We ran r2SCAN+rVV10 on Pt5PdNi6 [Immm] and found that its magnetic moment is 0.6 μB per atom. We ran PBEsol+DMFT on tetragonal MnAu4Zn3 [P4/mmm] (remark: not the ground state) and found that its calculated band gap is 0.0 eV. We ran r2SCAN on Pb on the Sn site in rhombohedral zinc hexafluorostannate [R-3] (substitution level 1/4) and found that its calculated widest gap near the Fermi level is 3.435 eV and its calculated gap between filled and empty levels is 3.435 eV. We ran r2SCAN+rVV10 on orthorhombic Zr2CoSi [Pmc2_1] and found that its calculated band gap is 0.0 eV. We ran PBEsol on the (001) facet of monoclinic TaV2N [C2/m] (slab thickness = 5.6 Å) (remark: doubtful) and found that its largest spin moment on one atom is 0.815 μB. We ran HSE06 on Si on the Ga site in hexagonal Cu6ZnGa [P-6m2] (substitution level 1/6) and found that its substitution energy is 0.3 eV. We ran MACE-MPA-0 (machine-learned potential) on a neutral H interstitial in In5P2As2Sb [Cm] (30-atom cell, from the pure elements) and found that its formation energy is 0.9 eV. We ran HISS on the (010) facet of orthorhombic TlCdBr3 [Pnma] (slab thickness = 4.1 Å) and found that its calculated band gap is 5.1 eV. We ran PBEsol on Ta on the Ba site in rhombohedral Ba2LaRuO6 [R-3] (substitution level 1/6) (remark: doubtful: the cell isn't fully relaxed) and found that its substitution energy is 0.5 eV. When the (010) facet of orthorhombic SrCa2In2Ge [Cmcm] (slab thickness = 11.7 Å) is calculated with HISS, the work function is 2.8 eV. When Br on the I site in orthorhombic aurous iodide [Fddd] (substitution level 1/16) is calculated with rVV10, the substitution energy is 0.0 eV. We ran HSEsol on the (111) facet of cubic CuSn2 [Fm-3m] (slab thickness = 11.1 Å) and found that its work function is 4.2 eV. We ran PBEsol on the (001) facet of tetragonal AuAl [P4/nmm] (slab thickness = 21.0 Å) and found that its surface energy is 1.1 J/m². When Cs2ZnSnTe4 [I-42m] is calculated with LDA, the formation energy is -0.7 eV per atom. We ran PBEsol on the (100) facet of tetragonal ThZn4 [I4/mmm] (slab thickness = 8.4 Å) and found that its density of states within about 0.2 eV of the Fermi level is 0.796 states/eV per atom. When Ba on the Lu site (site 2 of 3) in trigonal La2YLu3O9 [P3m1] (substitution level 1/9) is calculated with r2SCAN, the lattice constant a is 3.770 Å, the lattice constant c is 17.61 Å and the change in volume per atom is 2.757 %. We ran r2SCAN on In on the Tl site in hexagonal Hf2TlC [P6_3/mmc] (substitution level 1/8) and found that its lattice constant a is 3.331 Å, its lattice constant c is 14.76 Å, its mean distance from the doped site to its 12 nearest neighbours is 3.233 Å and its change in volume per atom is -0.099 %. When the (110) facet of tetragonal Ca5AuZn4 [P4/mmm] (slab thickness = 5.1 Å) is calculated with HSE06 (remark: doubtful: it includes the strain energy of another functional's geometry), the surface energy is 0.6 J/m². We ran PBEsol on a neutral Cu interstitial defect in orthorhombic TaVO5 [Pmc2_1] (28-atom supercell) (remark: doubtful: it relaxed to a cell whose proportions differ from the given one's by over 8%) and found that its net spin moment of the cell is 1 μB and its largest spin moment on one atom is 0.284 μB. We ran r2SCAN on the (110) facet of tetragonal Fe8Si [I4/mmm] (slab thickness = 10.3 Å) and found that its magnetic moment is 2.3 μB per atom. We ran PBEsol+DMFT on As on the Al site in gamma-titanium monoaluminide [P4/mmm] (As doping level: 6.25%) and found that its largest lasting moment of a d shell in the paramagnet is 0.272 μB and its largest instantaneous moment of a d shell is 1.656 μB. When a neutral N interstitial in V5Mo4 [I4/mmm] (27-atom cell, Mo-rich) is calculated with r2SCAN+SOC (remark: doubtful: it includes the strain energy of another functional's geometry), the formation energy is -2.3 eV. We ran r2SCAN on monoclinic Pd2Au6Al [C2/m] (remark: without LO-TO splitting) and found that its highest zone-center phonon is 327 cm⁻¹. When the (110) facet of triclinic PdAg2GaF6 [P-1] (slab thickness = 9.7 Å) is calculated with r2SCAN+SOC (remark: doubtful: it includes the strain energy of another functional's geometry), the surface energy is 0.5 J/m².